DFT results

formula	symmetry	method	remark	formation energy [eV per atom]
CoFePt	Imm2, no. 44	SevenNet-0 (machine-learned potential)	-	-0.14
InScSe₃Zn	Cmcm, no. 63	optPBE-vdW	doubtful: it includes the strain energy of another functional's geometry	-1.03
MgPb₂S₂Se	P3m1, no. 156	PET-OMat-S (machine-learned potential)	-	-0.78
AgCo₂Ru	P3m1, no. 156	r2SCAN+rVV10	doubtful: it includes the strain energy of another functional's geometry	0.33